DFT results

Formula; Space group; System; Functional; Remark; Calculated band gap [eV]; measured
AgSO₃F; C2/m, no. 12; nanosheet, layer count 2; HSE06@PBE; -; 3.94; -
(11-20) CuPt-ordered Ga₂PAs surface; -; thickness t = 6.0 Å; DFT-PBE; doubtful: the gap is so narrow that the bands may be crossed or inverted; 0.05; bulk GaP0.5As0.5 (alloy, F-43m): band gap = 2.05 eV